Calculated properties

SrHfGeO5 (space group C2/c) by r2SCAN meta-GGA => calculated least direct gap 4.35 eV
LiGe3AsTe5 (space group R3m) by HSE06 hybrid DFT => calculated least direct gap 0.90 eV, calculated band gap with spin-orbit coupling 0.50 eV
monoclinic TlZnPO4 (space group P21) by HSE06 hybrid DFT => calculated least direct gap 5.20 eV
cubic Ca6TiO8 (space group Fm-3m) by HSE06 hybrid DFT => calculated least direct gap 5.20 eV
HgZnO2 (space group R-3m), no spin by r2SCANh => calculated least direct gap 2.07 eV, density 9.24 g/cm³
trigonal Ba7Nb4MoO20 (space group P-3m1) by HSE06 hybrid DFT => calculated least direct gap 3.58 eV, calculated band gap with spin-orbit coupling 3.56 eV, density 5.89 g/cm³, energy above competing phases 43 meV/atom
monoclinic Zn3Al2Te6 (space group C2) by HSE06 hybrid DFT => calculated least direct gap 2.27 eV, calculated band gap with spin-orbit coupling 2.03 eV, density 5.07 g/cm³, energy above competing phases 12 meV/atom
trigonal Mg2ZnAs2 (space group P3m1) by HSE06 hybrid DFT => calculated least direct gap 1.46 eV, calculated band gap with spin-orbit coupling 1.07 eV
triclinic CdGe2O5 (space group P-1) by HSE06 hybrid DFT => calculated least direct gap 3.77 eV
monoclinic ZnZrNb2O8 (space group P2) by HSE06 hybrid DFT => calculated least direct gap 4.92 eV
tetragonal MgTiN2 (space group I41/amd) by HSE06 hybrid DFT => calculated least direct gap 0.75 eV
tetragonal AgMg2GaSe4 (space group I-42m) by HSE06 hybrid DFT => calculated least direct gap 2.48 eV, calculated band gap with spin-orbit coupling 2.39 eV, density 4.37 g/cm³, energy above competing phases 3 meV/atom